First-principles data

tetragonal ZrGa2Al (No. 123) by DFT-r2SCAN → per-atom electron population of the occupied Zr(4d) states 3.4, Zr 4d-band center vs. E_F (occupied states) -2.95 eV, per-atom electron population of the occupied Ga(4s) states 1.1, Ga 4s-band center vs. E_F (occupied states) -7.05 eV, per-atom electron population of the occupied Ga(4p) states 2.1, Ga 4p-band center vs. E_F (occupied states) -4.15 eV
tetragonal La14AlBi (No. 123) by DFT-r2SCAN → elastic stiffness constant C11 61.8 GPa, elastic stiffness constant C12 4.6 GPa, elastic stiffness constant C13 20.8 GPa, elastic stiffness constant C33 53.1 GPa, elastic stiffness constant C44 27.3 GPa, elastic stiffness constant C66 11.7 GPa
monoclinic Rb4PdO4 (No. 12) by DFT-r2SCAN → Pd 4d partial density of states at the Fermi level per eV per Pd atom 0.68, O 2p partial density of states at the Fermi level per eV per O atom 0.41
Ca8Mg2Al (Imm2) by DFT-r2SCAN → per-atom electron population of the occupied Al(3p) states 3.8, Al 3p-band center vs. E_F (occupied states) -1.07 eV
tetragonal lead(II) titanate by DFT-HSE06 → calculated band gap 3.06 eV
tetragonal La2YPt3Ge4 (No. 115) by DFT-r2SCAN → per-atom electron population of the occupied La(5d) states 2.1, La 5d-band center vs. E_F (occupied states) -2.62 eV, per-atom electron population of the occupied La(4f) states 0.2, La 4f-band center vs. E_F (occupied states) -1.65 eV, per-atom electron population of the occupied Y(4d) states 2.1, Y 4d-band center vs. E_F (occupied states) -2.41 eV
monoclinic SrGa2Si2O8 (No. 15) by r²SCAN shifted to the HSE06 gap → static refractive index n(0) 1.60, high-frequency relative permittivity 2.57, refractive index at a wavelength of 589 nm 1.62, birefringence in the long-wavelength limit 0.025, 589 nm birefringence 0.025, reciprocal dispersive power 65
orthorhombic Y3CoC4 (No. 71) by DFT-r2SCAN → EFG tensor eigenvalue V_zz for Co 2.09 ×10²¹ V/m², asymmetry parameter of the electric field gradient at Co 0.70, size of the Co NMR quadrupolar coupling C_Q 21.3 MHz, highest Co NQR frequency 4.32 MHz, EFG tensor eigenvalue V_zz for C -2.19 ×10²¹ V/m², asymmetry parameter of the electric field gradient at C 0.64
monoclinic SrAu3In6 (No. 11) by DFT-r2SCAN → density of states at the Fermi energy including spin-orbit interaction 0.40 per eV per atom
monoclinic Cs3K2OsO6 (No. 12) by DFT-r2SCAN → density of states at the Fermi energy including spin-orbit interaction 0.34 per eV per atom
orthorhombic Au3In2Bi (No. 63) by DFT-r2SCAN → DOS at E_F 0.30 per eV per atom
tetragonal YPt2Ag (No. 139) by DFT-r2SCAN → per-atom electron population of the occupied Y(4d) states 2.1, Y 4d-band center vs. E_F (occupied states) -3.17 eV, per-atom electron population of the occupied Pt(5d) states 9.1, Pt 5d-band center vs. E_F (occupied states) -2.86 eV, per-atom electron population of the occupied Ag(4d) states 9.8, Ag 4d-band center vs. E_F (occupied states) -4.99 eV
orthorhombic MnCoSn (No. 59), 119Sn Mössbauer spectroscopy by DFT-r2SCAN → site-averaged isomer shift δ_IS (CaSnO3 or SnO2 reference) 1.58 mm/s
hexagonal Zr4GeC2Sb (No. 187) by DFT-r2SCAN → EFG tensor eigenvalue V_zz for Ge -21.2 ×10²¹ V/m², asymmetry parameter of the electric field gradient at Ge 0.00, size of the Ge NMR quadrupolar coupling C_Q 101 MHz, highest Ge NQR frequency 16.8 MHz, EFG tensor eigenvalue V_zz for C 0.10 ×10²¹ V/m², asymmetry parameter of the electric field gradient at C 0.00
tetragonal K4TcO5 (No. 79) by DFT-r2SCAN → electron DOS effective mass 14 m_e, effective density of states in the conduction band at 300 K 1.3e+21 cm^-3, energy of the next same-spin conduction band above the lowest conduction band 0.00 eV, opposite-spin CB edge relative to the overall CB minimum 0.32 eV, effective mass of holes 47 m_e, hole density-of-states effective mass 12 m_e
tetragonal ThNAt (No. 129) by DFT-HSE06 → calculated min. direct gap 3.53 eV, calculated band gap including spin-orbit coupling 2.71 eV, calculated SOC-corrected minimum direct gap 2.71 eV
rhombohedral Ba6IrCu (No. 148) by DFT-r2SCAN → minimum barium–iridium bond distance d_min 3.06 Å, minimum barium–copper bond distance d_min 3.30 Å
tetragonal TiV2Ir (No. 131) by DFT-r2SCAN → per-atom electron population of the occupied Ti(3d) states 3.0, Ti 3d-band center vs. E_F (occupied states) -1.88 eV, per-atom electron population of the occupied V(3d) states 3.9, V 3d-band center vs. E_F (occupied states) -1.70 eV, per-atom electron population of the occupied Ir(5d) states 7.9, Ir 5d-band center vs. E_F (occupied states) -3.69 eV
orthorhombic Sc6Rh5 (No. 71) by DFT-r2SCAN → mean atomic volume 17.8 Å³ per atom
PdPtAuZn (F-43m) by DFT-r2SCAN → DOS at E_F 0.28 per eV per atom
Eu3V2O8 (C2) by DFT-r2SCAN → calculated band gap 0.21 eV
tetragonal LaPtIn6 (No. 123) by DFT-r2SCAN → intraband plasma frequency 4.26 eV, Fermi velocity v_F (rms) 7.63 ×10⁵ m/s, electrical resistivity times electron MFP 22.4 ×10⁻¹⁶ Ω m², minimum plasma frequency 3.49 eV, ω_p,max 4.59 eV, resistivity–mean free path product along the best axis 19.8 ×10⁻¹⁶ Ω m²
tetragonal ScIrPtIn (No. 119) by DFT-r2SCAN → ε_2^inter(3 eV) 12, ε_2^inter(5 eV) 12
Na2Cu(SeO4)2 (P-1) by r²SCAN+U → EFG tensor eigenvalue V_zz for Na 0.83 ×10²¹ V/m², asymmetry parameter of the electric field gradient at Na 0.72, size of the Na NMR quadrupolar coupling C_Q 2.10 MHz, highest Na NQR frequency 1.14 MHz, EFG tensor eigenvalue V_zz for Cu -11.0 ×10²¹ V/m², asymmetry parameter of the electric field gradient at Cu 0.09